Crystal, Space group, System, Functional, Remark, Surface formation energy [J/m2]
GePd4(011) slab, "P-1, no. 2", -, RPBE, -, 1.0
CaMgS2(10-11) slab, "P3m1, no. 156", -, r²SCAN, -, 0.5
AgBr3Hg(001) slab, "C2/m, no. 12", -, r²SCAN+D4, perhaps lowered by a distortion, 0.1
Hf2Ir, Fd-3m, (111) surface, r²SCAN, -, 2.0
AsInTeZn(01-18) slab, "R3m, no. 160", -, r²SCAN+rVV10, -, 0.6
BiGa3N20O56(121) slab, "I-4, no. 82", -, r²SCAN+rVV10, may be polar, 0.3
BiNiO4, I41md, (112) surface, r²SCAN+U+rVV10, may be polar, 0.9
La2Se4Sr(100) slab, "I-42d, no. 122", -, r²SCAN+rVV10, may be polar, 1.0